According to RPBE on rescaled r2SCAN geometries, a free-standing 0.71 nm thick (0001) film of WC (space group P$\bar{6}$m2, no. 187) (5 atomic layers, W-terminated on both sides, ordered Cl adlayer of 6.8 atoms/nm² on the top surface) has a N(E$_{F}$) per atom of the conductor of 0.541 states/(eV atom).